crystal & symmetry & system & method & remark & result \\
\hline
Si$_3$N$_4$/Si(001) stack & - & Si atom (bonded to 4 N at 1.71 to 1.81 Å; 2.4 Å from the defect's centre; 1.6 Å into the amorphous Si3N4 from the interface) at interstitial H (charge +1; 1.5 Å into the amorphous Si3N4 from the interface) in a stack & r2SCAN ΔSCF on HSE06 geometries & atoms' shifts narrowly missed their lab check; one small model of the interface; the frozen core made Si's shifts 12% too large in test molecules & XPS binding-energy shift of Si 2p from the same atom's defect-free value 0.90 eV \\
isolated C⁰–Ta⁰ atom pair & - & lowest-energy electronic solution found, head-on encounter, energy as E$_{CM}$ & scalar-relativistic MP2 & not checked against measurements & minimum interatomic separation R$_{min}$ in a collision at 300 eV 0.636 Å; minimum interatomic separation R$_{min}$ in a collision at 1000 eV 0.4366 Å; minimum interatomic separation R$_{min}$ in a collision at 3000 eV 0.2902 Å \\
substrate-free Hf$_{0.5}$Zr$_{0.5}$O$_2$ film 6 cation layers thick, cut parallel to the (100) plane of the monoclinic P21/c crystal & - & ordering: alternating Hf/Zr planes, biaxial strain: -3%, adsorbates: none & PBEsol on r2SCAN+rVV10 geometries & not checked against measurements & specific surface energy (mean of both faces, relative to the equally strained crystal) 1.8 J/m2; excess energy over the strain-free bulk monoclinic polymorph (P21/c) 552.9 meV per cation; excess energy of the equally strained parent bulk over the zero-strain bulk monoclinic polymorph (P21/c) 71.5 meV per cation; absolute electrostatic potential energy difference between the vacuum regions on either side of the slab 0.00 eV \\
Ge(100)-(2×1), with one H on each dimer atom & - & etch step (*Ge)GeF3 + HF(g) → *GeH + GeF4(g) (HF breaking the last Ge-Ge back bond; once the site has reacted with 2 HF), 1.28 nm² cell & r2SCAN+rVV10 & - & Ge-F distance at the transition state (a bond that the reaction forms) 1.96 Å; Ge-H distance at the transition state (a bond that the reaction forms) 1.80 Å; fluorine–hydrogen separation in the transition state for the bond that breaks 1.29 Å; TS bond distance of the Ge–Ge bond cleaved in the reaction 2.80 Å; lower bound for the imaginary wavenumber at the transition state 1061 1/cm \\
nitrogen substituting for oxygen in amorphous indium gallium zinc oxide (In:Ga:Zn = 2:3:1) & - & O site with bonds to Ga (1.85, 2.02 Å) and In (2.09 Å) before defect formation, ε$_F$ at the CBM, μ = ½E(N$_2$) and ½E(O$_2$) & DD-PBE0 & a learned potential made the glass; not checked against measurements, and a related check on crystals missed; one site in one model; includes a lasting rearrangement of the glass & formation energy in charge state -1 3.44 eV \\
fourth transition state in the aqueous cleavage of the Si-Si bond of SiH(NH2)2-SiH3 (a cluster model of silicon-rich nitride) by HF2⁻ & - & 3 further explicit waters, etchant at 1 mol/L, associative path; at this point: H transfer & B3LYP-D4/C-PCM & - & interatomic distance r(Si-Si) for the bond to the departing group 4.573 Å; abs(ν$_{imag}$) 1392 1/cm \\
SiO$_2$ on strained Si$_{0.5}$Ge$_{0.5}$(001) lattice-matched in plane to Si & - & O atom (bonded to 2 Si at 1.61 to 1.63 Å with an angle of 167°; 1.6 Å from the defect's centre; 0.4 Å into the amorphous SiO2 from the interface) at a Si dangling bond (backed by one Ge, one O and one Si) (charge 0; spin moment 1 μB; 0.7 Å into the Si0.5Ge0.5 from the interface) in a stack & PBEsol ΔSCF on HSE06 geometries & atoms' shifts narrowly missed their lab check; one small model of the interface; the alloy is an ordered stand-in; the mean of any spin-split line & O 1s binding energy shift relative to the average inside the defect-free amorphous SiO$_2$ -1.09 eV \\
gas-phase reaction SiH3(NHEt) → SiH3(NH2) + C2H4 & - & - & PBE0-D3(BJ) & - & size of the imaginary frequency along the reaction coordinate at the transition state 1075 1/cm; r‡(C···H), breaking 1.751 Å; r‡(N···C), breaking 1.607 Å; forming N-H bond length in the transition state 1.133 Å \\
disordered RuO$_2$ adlayer on Ru(0001) with surface OH coverage of 3.8 per nm² (model of native RuOx on Ru) & - & reaction Ru(tmm)(CO)3 → Ru(tmm)(CO)2* + CO (Ru(tmm)(CO)3 = tricarbonyl(trimethylenemethane)ruthenium), A = 1.57 nm² per cell & optB88-vdW//r2SCAN+rVV10 & r2SCAN+rVV10 missed its lab check on barriers; includes a change of the surface's moments; its electronic state is in doubt; one patch of a glass that a learned potential made; other bonds change too; the adsorbed molecule has a nearly broken bond & surface reaction barrier starting from the adsorbed state 1.08 eV \\
amorphous 1:3:6 indium-gallium-zinc oxide & - & Zn atom (bonded to 4 O; 2.54 Å from the defect) at an O vacancy (charge +2; the missing O was bonded to 4 Zn; nearest metals Zn at 2.2 Å, Zn at 2.3 Å, Zn at 2.5 Å, Zn at 2.6 Å and Zn at 2.7 Å) & r²SCAN & not checked against measurements; a learned potential made the glass; without the cell's charged background, about 0.2 eV higher per unit of positive charge; with the core hole its sign may differ & initial-state Zn 1s core-level binding energy shift relative to the Zn average in the defect-free film 0.69 eV; initial-state chemical shift of the Zn 1s XPS binding energy from the same atom's defect-free value 0.66 eV \\
gaseous Ge(OH)(dmap) & - & name: (1-dimethylamino-2-propoxo)(hydroxo)germanium & binary-encounter-Bethe (BEB) theory on Hartree-Fock orbitals with an ωB97M-V threshold & not checked against measurements & σ$_{ion}$ (total, electron impact, 70 eV) 20.9 Å²; σ$_{ion}$ (total, electron impact, 100 eV) 20.6 Å²; σ$_{ion}$ (total, electron impact, 200 eV) 16.7 Å²; σ$_{ion}$ (total, electron impact, 500 eV) 9.95 Å²; σ$_{ion}$ (total, electron impact, 1000 eV) 6.06 Å² \\
a-TiO$_2$ slab with 4.1 surface OH per nm² & - & reaction [C2H3O2]* + MoO2Cl2 → Cl* + [C2H3O2]MoO2Cl* at a full inhibitor layer of acetic acid (bound by AcOH + OH* → C2H3O2* + H2O; 4.1 per nm²), less one molecule per cell,, A = 1.46 nm² per cell & ωB97M-V//r2SCAN+rVV10 & not checked against measurements; from a constrained structure, not a true saddle; one patch of a glass that a learned potential made & E$_{TS}$ − E(separated reactants) -0.30 eV; surface reaction barrier starting from the adsorbed state 0.68 eV \\
amorphous Al2O3 with 7.2 F per nm² & - & surface O atom (bonded to Mo of the adsorbate; 1.6 Å above the adsorbate-free surface's top heavy atom) beside reacted MoF6 (turned into F6MoO (with O from the slab, on Al)), coverage 0.90 per nm² & r2SCAN ΔSCF on r2SCAN+rVV10 geometries & its lab check passed, but had no case like this; one small patch, and a learned potential made the glass; the surface is metastable, as it has a lower form; other products may be lower & initial-state part of BE(O 1s) − BE(substrate O 1s) 2.57 eV \\
asymmetrical tilt boundary (0 1 $\bar{1}$)/(1 5 $\bar{6}$) in face-centered cubic iridium, tilt axis [111], misorientation 8.9° & - & - & LAK + Landauer transport & the same calculation in r2SCAN missed its lab check & area-normalized resistance 0.301 fΩ m²; 1 − T̄ for electrons incident from the (0 1 $\bar{1}$) grain (T̄ = mean transmission probability) 36.9 %; 1 − T̄ for electrons incident from the (1 5 $\bar{6}$) grain (T̄ = mean transmission probability) 37.8 %; ballistic Landauer conductance per unit area 1.241 ×10¹⁵ S/m² \\
Td-NbIrTe$_4$ & - & r2SCAN-relaxed structure, a < b < c & r²SCAN & without dispersion, so weakly bound layers or chains may lie too far apart; its Fermi surface is small, so slight doping could change this greatly & Sharvin conductance per unit area through the (001) plane 0.0287 ×10¹⁵ S/m²; Sharvin conductance per unit area through the (100) plane 0.0701 ×10¹⁵ S/m²; Sharvin conductance per unit area through the (010) plane 0.0191 ×10¹⁵ S/m²; Sharvin conductance per unit area through the (110) plane 0.0673 ×10¹⁵ S/m²; Sharvin conductance per unit area through the (101) plane 0.0689 ×10¹⁵ S/m²; Sharvin conductance per unit area through the (011) plane 0.0251 ×10¹⁵ S/m² \\
bare α-quartz SiO2(0001), closed by siloxane bridges & - & band of the rock of CH3 bonded to N (mixed with the rock of CH3 bonded to C; rock of CH2 bonded to C and N; the higher in wavenumber of 2 such; 5 modes per cell) at the reacting site after the step Hf(NEtMe)4 → Hf(NEtMe)3* + NEtMe*, in-plane cell area of 1.4 nm² & r2SCAN+rVV10 & such values missed their lab check in r2SCAN+rVV10; the product may have lower forms & intensity-weighted average harmonic wavenumber 1220 1/cm; harmonic freq. (deuterated, H → D) 1102 1/cm \\
bare W(110) & - & reaction Ru(EtCp)2 → C14H17Ru* + H* (by C-H scission; Ru(EtCp)2 = bis(ethylcyclopentadienyl)ruthenium) at a full inhibitor layer of aniline (bound by aniline → C6H6N* + ½ H2; 2.0 per nm²), 1.48 nm² cell, gas at 10 Pa & transition-state theory on optB88-vdW//r2SCAN+rVV10 & not checked against measurements; assumes that the H is carried off; with estimated vibrations & base-10 logarithm of the per-site net rate in s⁻¹ at 150 °C, assuming no competing reactions 4.2; base-10 logarithm of the per-site net rate in s⁻¹ at 250 °C, assuming no competing reactions 4.0; base-10 logarithm of the per-site net rate in s⁻¹ at 350 °C, assuming no competing reactions 3.5 \\
Al$_{0.67}$Sc$_{0.33}$N (wurtzite), Lu content 8.33% of cation sites & - & σ = 0, single SQS configuration, Al$_{28}$Sc$_{16}$Lu$_4$N$_{48}$ & HSE06 on r2SCAN+rVV10 geometries & this method missed its lab check & computed VBM–CBM gap (counting any defect levels) 4.4 eV \\
SiH(SiH$_3$)$_2$-H + Cl$_2$ reaction (aqueous Si-H oxidation, cluster model of Si) & - & one-step oxidation, [etchant] = 1 M, 3 extra explicit H2O & DLPNO-CCSD(T)/CBS//B3LYP-D4 plus ωB97M-V/SMD solvation & this method missed its lab check & ΔG(separated reactants → reactant complex) at 25 °C 31.3 kJ/mol; Gibbs energy of the transition state relative to the separated reactants (Si-O forms, H-Cl forms, Si-H breaks, Cl-Cl breaks and 2 H transfers, 25 °C) 54.4 kJ/mol; G(product complex) − G(separated reactants) at 25 °C -280.0 kJ/mol \\
one aluminum atom on an unsupported, defect-free monolayer of 1T-PtSe$_2$ & - & - & rev-vdW-DF2 on r2SCAN+rVV10 geometries & the same calculation in r2SCAN+rVV10 missed its lab check; may not be converged & maximum binding energy over all sites, relative to the free atom (positive = bound) 3.81 eV; energy at the penetration transition state, referenced to the free atom -1.67 eV \\
wz-GaN with Zr and compensating vacancies on 12.5% and 4.17% of the cation lattice sites, respectively & - & zero stress, one Ga$_{40}$Zr$_6$N$_{48}$ special quasirandom structure (SQS), single-domain & LDA & not checked against measurements & stiffness coefficient C11 301 GPa; stiffness coefficient C12 134 GPa; stiffness coefficient C13 105 GPa; stiffness coefficient C33 275 GPa; stiffness coefficient C44 80 GPa \\
zinc-blende Ge$_{0.5}$Si$_{0.5}$ & F$\bar{4}$3m & I dopant on a Ge site, using elemental reference phases for the atomic chemical potentials & rev-vdW-DF2 with HSE06 band edges & not checked against measurements & defect formation energy with E$_F$ halfway between the VBM and CBM 3.72 eV; defect charge state q (E$_F$ at midgap) 1 e \\
gaseous Mo(SiH3)F5 & - & name: pentafluoro(silyl)molybdenum & ωB97M-V//ωB97X-D3(BJ) & not checked against measurements & IP_vert 10.71 eV; first adiabatic ionization energy (cation relaxes to a rearranged structure) 6.68 eV; electron affinity (vertical) 2.86 eV; adiabatic electron affinity EA_ad 3.64 eV; vertical detachment energy of the anion 4.37 eV \\
HBr on Si(100)(2×1) with a single NH$_2$ and a single H on each dimer, the NH$_2$ groups aligned on one side of the row & - & adsorbed as the whole molecule, 0.85 per square nanometre & r2SCAN+rVV10 & not checked against measurements; at best metastable, as a reacted form is lower in r2SCAN+rVV10 & E$_{ad}$ (negative values indicate attraction to the surface) -0.27 eV \\